V_Si near the interface of 4H-SiC with SiO₂ on both polar c-plane faces, 3.8 Å deep in 4H-SiC from interface 2, SiO₂ on the (0001̄) C face, 4-fold C-coordinated site / hybrid DFT (HSE06) (remark: one site in one model; the defect moves or rebonds away from this site; this method missed its lab check) / isotropic C-13 hyperfine coupling of the atom with the most spin (charge state +1) 120.8 MHz